SCAN0 predicts that ZnHgSe₂ in No. 46 has a calculated band gap of 1.63 eV.